## gamma-Au9In4, under biaxial strain of +1.5% in the (001) plane
r2SCAN meta-GGA results
density of states N(E) averaged over approximately E_F ± 0.4 eV: 0.227 states/eV per atom
E_strained − E_unstrained: 3.596 meV atom⁻¹
avg. in-plane stress (+ = tension): 1.775 GPa

## InAl4As4Sb [I-4m2]
HSE06 hybrid DFT results
lattice parameter a: 4.141 Å
unit-cell parameter c: 29.30 Å
density ρ: 4.258 g/cm3
⟨d_NN⟩: 2.509 Å
minimum first-shell distance around In: 2.617 Å
distance from indium to the furthest atom in its first coordination sphere: 2.617 Å

## KAgCl3 [R-3c], under biaxial strain of +0.8% in the (0001) plane
OFR2 results
theoretical bandgap energy: 0.00 eV

## zinc blende beryllium sulfide [F-43m]
HSE06 hybrid DFT results
theoretical minimum direct band gap: 6.836 eV
hole conductivity effective mass (directional harmonic mean): 0.442 m_e